DFT results

Compound	Symmetry	System	Functional	Result
delafossite LaCuO2	R-3m	temperature: 300	r2SCAN+U	r2SCAN+U Boltzmann-transport lattice thermal conductivity κl along the highest-κ direction at 300 K 22.32 W/m·K; average lattice thermal conductivity of the isotopically pure crystal at 300 K (BTE, r2SCAN+U) 16.56 W/m·K; four-phonon contribution to the total scattering rate of heat-carrying phonons at 300 K (BTE, r2SCAN+U) 14.1 %; phonon mean free path at 50% cumulative lattice thermal conductivity at 300 K (BTE, r2SCAN+U) 194.1 nm; r2SCAN+U phonon thermal conductivity in the a direction at 300 K from Boltzmann transport theory 13.58 W/m·K; κ_lat,b (300 K, BTE, r²SCAN+U) 13.58 W/m·K
Ti2NbWC4	P63/mmc	-	isotropic Eliashberg theory in r2SCAN	isotropic Migdal–Eliashberg critical temperature 4.5 K
POF3	P-3m1	-	r2SCAN+rVV10	average volume per atom 13.9 A^3/atom
WAs₂	No. 12	-	r2SCAN	heat of formation -0.07 eV atom⁻¹
PtSeS	F-43m	temperature: 300	Boltzmann equation in r2SCAN	directionally averaged lattice contribution to the thermal conductivity at 300 K (DFT, r2SCAN) 36.6 W/m·K; lattice thermal conductivity along the least conductive direction at 300 K (BTE, r2SCAN) 36.57 W/m·K; max-to-min anisotropy ratio of the phonon thermal conductivity at 300 K from r²SCAN BTE calculations 1.00; mean ratio of phonon line width to phonon frequency at 300 K (DFT-BTE, r2SCAN) 0.25 %; coherence fraction κC/(κP + κC) at 300 K from r2SCAN BTE calculations 0.49 %
BaMn2Te6	I4/mmm	-	r2SCAN+rVV10, for the best-conducting or the mean polarisation	ħω_p of the lowest plasmon (most conductive polarisation or polarisation average) 2.38 eV
ordered In₀.₁₂₅Ga₀.₃₇₅Al₀.₅I₂	No. 3	gap: HSE06, wavelength: 193, period: 100, width: 30, height: 150	Meep, on r2SCAN with the gap of HSE06	WGP ER (λ = 193 nm) 38.0 dB; WGP transmittance at 193 nm 28 %
CuPd2O3	Cccm	temperature: 300	r2SCAN+U	four-phonon contribution to the total scattering rate of heat-carrying phonons at 300 K (BTE, r2SCAN+U) 10.3 %; phonon mean free path at 50% cumulative lattice thermal conductivity at 300 K (BTE, r2SCAN+U) 184.2 nm; relative increase in r²SCAN+U κph at T = 300 K with isotope scattering switched off 7.0 %